{"compound": "Ca2MoWO8", "space_group": "P2/c", "method": "DFT-r2SCAN", "mean distance from Mo to its 4 nearest neighbours [Å]": 1.781}